DFT results

tetragonal ordered InP0.8As0.2 [I-4m2, No. 119] by r2SCAN+SOC => calculated bandgap 0.76 eV
tetragonal MgAg2SiSe4 [I-42m, No. 121], +3% uniaxial strain along [001], other dimensions held by r²SCAN (remark: without LO-TO splitting) => highest Γ-point phonon frequency 405 cm⁻¹
monoclinic GeSi3C3Sn [Cm, No. 8] by rSCAN (remark: doubtful: it includes the strain energy of another functional's geometry) => formation energy 0.27 eV/atom
trigonal Zr3SSe3Te2 [P3m1, No. 156] by rVV10 => density of states within about 0.2 eV of the Fermi energy 0.257 states/eV per atom, Voigt–Reuss–Hill shear modulus 19.56 GPa, VRH-averaged elastic modulus E 48.89 GPa, C11 87.18 GPa, C12 19.68 GPa, C13 13.54 GPa